Compound & Space group & Method & Remark & Intrinsic Seebeck coefficient along the a axis at 900 K [μV K⁻¹] & Intrinsic Seebeck coefficient along the c axis at 900 K [μV K⁻¹] \\
\hline
Y$_6$Ge$_3$S$_{14}$ & P3 & r²SCAN+SOC & The undoped crystal's own electrons and holes change the coefficient by 10 μV/K or more up to 10¹⁸ per cm³ at 900 K, and the second set's often at heavier doping and lower temperature too. Those values hang on the gap, and on giving electrons and holes the same relaxation time. r2SCAN usually makes a gap too narrow. HSE06 gives these bands a gap of 1.98 eV; The holes are so heavy that they may hop rather than move in bands, which the calculation assumes & -146 & -895 \\